Computed values

NH2NH adsorbed on Rh(111) precovered with 2.5 Me-amd per nm², 1.57 nm² cell, Me-amd: N,N'-dimethylacetamidinate; rev-vdW-DF2 (remark: this method missed its lab check on clean surfaces); formation energy referenced to gas-phase NH3 and H2: 0.72 eV
BH2 on Ir(111) in the presence of preadsorbed acac (3.1 ligands/nm²), 1.61 nm² cell, acac: acetylacetonate; rev-vdW-DF2 (remark: this method missed its lab check on clean surfaces; the layer rearranges into a lower form than its reference; an adsorbed state may be short-lived; the layer has a lower arrangement that the search missed; the search may have missed a lower arrangement of the layer); formation energy referenced to gas-phase BH3 and H2: -1.80 eV
N replacing O near the interface of SiO2 on the polar GaN surfaces, 5.8 Å into the amorphous SiO2 from interface 1, the Ga face, (0001), of GaN against SiO2, at a site bonded to 2 Si, Fermi level at the VBM of GaN, against N2 molecules and O2 molecules; HSE06 (remark: one site in one model; not checked against measurements); formation energy for a defect charge of +1: 4.81 eV; formation energy for a defect charge of 0: 5.21 eV; formation energy for a defect charge of -1: 7.87 eV
atomic N adsorbed on Mo(110) precovered with 1.7 ethylbenzene per nm², 1.75 nm² cell, PhEt: ethylbenzene; optB88-vdW//rev-vdW-DF2 (remark: the same calculation in rev-vdW-DF2 missed its lab check on clean surfaces; the search may have missed a lower arrangement of the layer); formation energy referenced to gas-phase NH3 and H2: -1.10 eV